Computed values

a-InGaZnO4 (cooled at 270 K/ps) with interstitial O, at a site where it rests at charge 0 as a peroxide ion, with O bonded to Ga at 2.05 Å, and O bonded to Zn at 1.98 Å, In at 2.28 Å, In at 2.29 Å by HSE06 (relaxed in HSE06) (remark: a learned potential made the glass; not checked against measurements, and a related check on crystals missed; the RPA puts such levels lower in energy; one site in one model; includes a lasting rearrangement of the glass) → (0/-2) charge transition level below the CBM 1.23 eV
H interstitial in amorphous In-Ga-Zn-O (In:Ga:Zn = 1:1:2), mean value over the sites by hybrid DFT (HSE06) (remark: a learned potential made the glass; not checked against measurements; the RPA puts such levels lower in energy; some of its traps are shallow in r2SCAN, and may ionise in a larger cell) → (+1/-1) charge transition level below the CBM -0.64 eV, (+1/-1) charge transition level below the conduction band minimum, after any downhill hop in each charge state -0.67 eV